At the r2SCAN+rVV10 level, antipolar orthorhombic (Pbca) HfO2 with Ba on 6.25% of the cation sites and compensating vacancies on 3.12% of the O sites (clamped to the polar phase's (001) plane at 0% biaxial strain, in its own lowest orientation, one quasi-random Hf30Ba2O62 cell) shows an average QTAIM atomic charge of Ba of 1.54 e, an average QTAIM atomic charge of Hf of 2.72 e and an average QTAIM atomic charge of O of -1.36 e.

According to r2SCAN+rVV10, Pca2₁ Hf0.5Zr0.5O2 with 3.12% Ba on cation sites, compensated by vacancies on 1.56% of O sites (εxx = εyy = +2% referred to the polar phase's (111) plane, this phase's own lowest-energy orientation, one SQS realization, Zr16Hf15BaO63) has an average QTAIM atomic charge of Ba of 1.54 e, an average QTAIM atomic charge of Hf of 2.73 e, an average QTAIM atomic charge of Zr of 2.68 e and an average QTAIM atomic charge of O of -1.36 e.